compound, space group, case, theory, remark, result
amorphous indium gallium zinc oxide with an atomic ratio of In:Ga:Zn = 1:4:1, -, "Ga atom (bonded to 5 O at 1.84 to 2.23 Å), defect-free, quenched sample 8", r2SCAN with semicore states, such values missed their lab check; a learned potential made the glass, C_Q(⁷¹Ga) -26.4 MHz
Ga-Zn-O in the amorphous phase (Ga:Zn at. ratio 2:1), -, "O atom (bonded to 3 Ga; 3.83 Å from the defect) at interstitial H (charge -1; as H on metal; nearest metals Zn at 1.6 Å, Zn at 1.7 Å, Zn at 2.8 Å, Ga at 3.0 Å and Zn at 3.1 Å)", DFT (r2SCAN), such values missed their lab check; a learned potential made the glass; usually not the lowest form at this charge, oxygen-17 quadrupolar coupling C_Q 5.75 MHz; electric-field-gradient (EFG) asymmetry η 0.17
In-Zn-O in the amorphous phase (In:Zn at. ratio 1:5), -, "O atom (bonded to 4 Zn at 1.91 to 2.26 Å), defect-free, quenched sample 5", LAK on r2SCAN geometries, such values missed their lab check; a learned potential made the glass, oxygen-17 quadrupolar coupling C_Q -2.01 MHz
amorphous In-Zn oxide (In:Zn = 5:1), -, "Zn atom (bonded to 5 O; 3.48 Å from the defect) at an O vacancy holding two H (charge +2; as one H on metal and a hydroxyl; the missing O was bonded to 3 In; nearest metals In at 2.0 Å, In at 2.1 Å, In at 2.3 Å, Zn at 3.4 Å and In at 3.6 Å)", HSE06 on r2SCAN geometries, such values missed their lab check; a learned potential made the glass, ⁶⁷Zn quadrupole coupling constant (C_Q) -18.4 MHz
4H-SiC (P63mc) with Cd on 1.56% of the C sites (7.6×10²⁰ cm⁻³), -, "periodic array of neutral dopants, site beside 4 Si (hexagonal), at the undoped r2SCAN lattice, site symmetry 3m, no spin-orbit coupling", TASK on r2SCAN geometries, not checked against measurements, theoretical center energy of the second-lowest minority-spin in-gap band relative to Ev 2.74 eV; theoretical onset of the second-lowest minority-spin impurity band within the bandgap above E_VBM 2.47 eV; theoretical top of the second-lowest in-gap impurity band (minority spin) vs. VBM 2.97 eV; occupation fraction of the 2nd-lowest minority-spin gap-state band 0.0 %; Cd-projected weight of the second-lowest minority-spin IB in the gap 30 %; contribution of the neighbors of Cd to the second-lowest minority-spin impurity band in the gap 28 %
bare Ru(0001), -, "band of the symmetric Ru-Al stretch of Al bonded to two C and three Ru (mixed with the motion of the slab's own bonds; one mode per cell) at the reacting site after the step AlMe3 → AlMe2* + Me*, 1.0 nm² cell", rev-vdW-DF2, the product may have lower forms, mean length of the bonds involved in the stretch 2.528 Å
m-hafnium oxide, -, "nitrogen at the oxygen position neighboring calcium at the hafnium position, in its lowest form at each charge", DD-r2SCAN, the supercell may bias an open shell's anisotropy; not checked against measurements, "biaxial strain coefficient of the formation energy ((001) plane, tensile strain positive) in charge state +2, Fermi energy at the valence-band maximum -209 meV/%; strain derivative of the defect formation energy under uniaxial tension along [100], charge state +2, Fermi level at the VBM -45 meV/%"
MgZnO2, Pmc21, "Be on Mg's site, an ordered alloy", r2SCAN with HSE06 band edges + a polaron self-interaction correction, the host's gap may be too narrow, (0/1+) charge transition level above the VBM 0.38 eV; (0/1+) charge transition level below the CBM 3.48 eV
Tl-substituted 3C-SiC (F-43m) at a doping level of 3.0×10²¹ atoms/cm³ (6.25% of C lattice positions), -, "periodic array of neutral dopants, at the undoped r2SCAN lattice, no spin-orbit coupling", HSE06 on r2SCAN geometries, not checked against measurements; the valence band edge is ill-defined, "theoretical mean energy of the lowest impurity band in the gap above the valence band edge 1.38 eV; theoretical bottom of the lowest-lying impurity band within the bandgap, relative to the VBM 1.12 eV; theoretical top of the lowest impurity band in the gap above the valence band edge 1.67 eV; occupation of the lowest dopant-induced band in the gap 100 %; Tl weight of the lowest impurity band in the band gap 29 %; thallium-neighbour weight of the lowest impurity band in the gap 27 %"
"bare, unpassivated (-111) surface of the monoclinic polymorph of ZrO2", -, "C atom (bonded to 3 F and C) of intact adsorbed CF3COOH, coverage 0.75 per nm²", r2SCAN ΔSCF on r2SCAN+rVV10 geometries, "its lab check passed, but had no case like this; at best metastable, as a reacted form is lower; a bond of the surface opens", "C 1s binding energy (referenced to the vacuum level of the adsorbate-free surface, calibrated to one measured line) 296.91 eV"
outward diffusion of P at the stepped Rh(211) surface, -, "1.4 P atoms/nm², from its most stable site 2.15 to 4.3 Å deep to that on the surface", rev-vdW-DF2, "not checked against measurements; a host atom moved far off its site; metastable, as a structure with a displaced host atom lies lower; a lower route may have been missed; not the effective barrier, as the route passes a lower minimum that would trap the atom", "energy of the saddle point relative to the starting site, without zero-point energy 0.73 eV"
intermediate of the gas-phase reaction Ru(C2H5)Cp(CO)2 + C6H5OH → Ru(OC6H5)Cp(CO)2 + C2H6, -, "singlet, in which the incoming O or N is bound to a CO's carbon; second reactant: a molecular model of a phenolic hydroxyl; surface modeled: an oxidised carbon mask, or a resist", PW6B95-D3(BJ)//ωB97X-D3(BJ), not checked against measurements, relative enthalpy at 298 K (vs. separated reactants) 65.8 kJ/mol
amorphous Pd80Si20 with one Pd atom replaced by Na, -, mean over sites, PBEsol on r2SCAN geometries, not checked against measurements; a learned potential made the glass; only 1 site gave a value; sites were chosen for an easy hop of the host's atom, "Eb(solute–V_Pd), neighbouring pair, positive for attraction 0.66 eV"
bare Ta(110) surface, -, "C atom (bonded to O and Mo; one of 2 alike) of intact adsorbed Mo(CO)6, coverage 0.81 per nm²", r2SCAN+rVV10, -, r(C-O) 1.15 Å; r(C-Mo) 2.00 Å; Δz above the uppermost heavy atom of the adsorbate-free surface 3.6 Å
ordered Hf0.5Zr0.5O2, #4, "scandium at the hafnium position, an ordered alloy", hybrid DFT (HSE06), less sure for a partly filled d or f shell; the host's gap may be too narrow; not checked against measurements, (1-/1+) charge transition level above the VBM 1.06 eV; (1-/1+) charge transition level below the CBM 4.67 eV
amorphous-phase Ga2O3, -, "O atom (bonded to 3 Ga at 1.84 to 1.94 Å) (the 3rd highest in coupling of 3 such), defect-free, quenched sample 5", LAK on r2SCAN geometries, such values missed their lab check; a learned potential made the glass, oxygen-17 quadrupolar coupling C_Q -4.55 MHz
reaction HfCpCl3* + SiCl3* → HfCpCl2* + SiCl4* on Si-terminated HfSi(210) (axes b < c < a), -, -, RPBE//rev-vdW-DF2, this method puts whole depositions too far uphill, ΔE_rxn (species adsorbed separately) 1.22 eV
O vacancy plus N close to the interface between monoclinic-phase HfO2(001) and amorphous SiO2, -, 1.5 Å into the monoclinic HfO2 from interface 1, HISS, one site in one model; the same calculation in HSE06 missed its lab check, defect level (+2/0) measured from the valence band edge of monoclinic HfO2 2.52 eV; defect level (0/-1) measured from the valence band edge of monoclinic HfO2 2.93 eV
"strontium- and titanium-codoped wurtzite AlN, with 8.33% and 8.33% of cation sites occupied, respectively", -, "stress-free, one quasi-random Al40Sr4Ti4N48 cell, lowest unconstrained path found for polarization reversal in 48 formula units", r2SCAN+rVV10, -, volume per cation at the transition state 22.63 Å3; c/a ratio at the transition state 1.580; theoretical Eg (at the transition state) 1.64 eV
monoclinic (P21/c) ZrO2 with Se on 1.56% of the anion sites, -, "stress-free, Zr32O63Se cell", r2SCAN+rVV10, -, "d_mean(Se), bond length 2.586 Å"
product complex of the gas-phase protolysis Ir(cod)Cp + CH3OH → Ir(CH3O)(cod) + CpH, -, "singlet; cod: 1,5-cyclooctadiene", ωB97X-D3(BJ), -, distance between the Ir and C atoms whose bond is broken in the reaction 2.25 Å; Ir-C MBO (bond broken on reaction) 1.02; distance between the H and O atoms whose bond is broken in the reaction 4.62 Å; H-O MBO (bond broken on reaction) 0.00; iridium–oxygen distance for the bond that the reaction forms 1.98 Å; MBO of the Ir–O bond that forms in the reaction 0.70
In-Zn-O in the amorphous phase (In:Zn at. ratio 1:3), -, "In atom (bonded to 6 O; 2.75 Å from the defect) at interstitial H (charge +1; as a hydroxyl; nearest metals Zn at 2.2 Å, Zn at 2.5 Å, In at 2.7 Å, In at 2.8 Å and Zn at 2.8 Å)", DFT (r2SCAN), "not checked against measurements; a learned potential made the glass; without the cell's charged background, about 0.2 eV higher per unit of positive charge; with the core hole its sign may differ", initial-state contribution to the In 1s binding energy shift from the average over In atoms in the defect-free film 0.52 eV; initial-state In 1s core-level binding energy shift relative to the same atom in the defect-free structure 0.21 eV
bulk AlAs (F-43m) in which 1.56% of the arsenic sites are occupied by tellurium (impurity density 3.4×10²⁰ cm⁻³), -, "periodic array of neutral dopants, at the undoped r2SCAN lattice, no spin-orbit coupling", TASK on r2SCAN geometries, not checked against measurements, electron–dopant scattering potential (rms matrix element × cell volume) for states 1.11 Å⁻¹ apart and 0.00 eV from the band edge 110 eV Å³
amorphous In-Ga-Zn oxide (In:Ga:Zn = 2:1:3), -, "O atom (neighbours Ga at 1.91 Å (which has 4 O), Zn at 2.10 Å (4 O), Zn at 2.17 Å (4 O), In at 2.26 Å (5 O); 2.95 Å from the defect) at interstitial H (charge -1; as H on metal; nearest metals Zn at 1.7 Å, Zn at 1.8 Å, Zn at 1.9 Å, Ga at 3.5 Å and In at 3.5 Å)", DFT (r2SCAN), "not checked against measurements; a learned potential made the glass; usually not the lowest form at this charge; includes a lasting rearrangement of the glass; without the cell's charged background, about 0.2 eV higher per unit of positive charge; with the core hole its sign may differ", initial-state contribution to the O 1s binding energy shift from the average over O atoms in the defect-free film 0.66 eV; initial-state O 1s core-level binding energy shift relative to the same atom in the defect-free structure 0.70 eV